DFT results

compound, space group, system, functional, remark, result, lab value
FeLiP₂O₇, "P2₁, monoclinic", +3% biaxial strain in the (001) plane, PBE+U, -, magnetization M 0.5 μB per atom, -
rock-salt LaS, Fm-3m, -, GGA-PBE, without LO-TO splitting, ω_max(Γ) 252 cm^-1, -
NiTa2O6, P42/mnm, no spin, revTPSS, doubtful: it includes the strain energy of another functional's geometry, ΔE relative to the ferromagnetic (FM) start 1067 meV per Ni atom, -
wurtzite ZnSe, P63mc, +1% uniaxial strain along [0001], GGA-PBEsol, -, lowest optical phonon frequency at Γ (imaginary shown as negative) 52.33 cm^-1, -
InV3O8, Pnnm, -, PBE+U, -, magnetization M 0.2 μB per atom, -
Fe4CoPtNi4, Pm, -, GGA-PBEsol, doubtful: it includes the strain energy of another functional's geometry, E_form 0.0 eV atom⁻¹, -
La2FeAlO6, P4/mmm, at 12 GPa, GGA-PBE, -, cell volume per atom 11 Å3/atom, -
Mg3CdO4, Pm-3m, at 6 GPa, HSE06@PBE, -, calculated lowest direct bandgap 5.104 eV, -
In2GaAlSb4, R3m, -, LDA, -, elastic stiffness c44 23.84 GPa; VRH Poisson's ratio 0.278; empirically estimated Vickers hardness 3.962 GPa; polycrystalline P-wave velocity 3.950 km/s; shear sound speed (polycrystalline) 2.191 km/s; Debye temperature Θ_D from the average sound velocity 231.6 K, -
Mg₃O₂S, "P3̄m1, trigonal", -, HSEsol, -, calculated bandgap energy 1.5 eV, -
vacancy-ordered double perovskite MoRb₂Cl₆, -, -, r²SCAN, -, lowest optical phonon frequency at Γ (imaginary shown as negative) 44.39 cm^-1, -
theta-TaN, -, -, SevenNet-0 (machine-learned potential), -, E_form -1.0 eV atom⁻¹, TaN (phase not stated): formation enthalpy = -58.2 kcal/mol (298 K)
NbCrC₂, "P6̄m2, hexagonal", -, r²SCAN, -, DOS near E_F (about ±0.2 eV) 0.578 states/eV per atom; average electron speed at the Fermi level 3.052 10⁵ m/s, -
Ta4GeC3, P-43m, -, revTPSS, -, DOS near E_F (about ±0.2 eV) 0.363 states/eV per atom, -
GaSBr, "Pmmn, orthorhombic", -, LDA, -, bulk elastic modulus 31 GPa, -
GaAl2N3, P3m1, +1.5% biaxial strain in the (10-10) plane, LDA, doubtful, direction-averaged hole mass m_h (harmonic mean) 0.564 m_0, -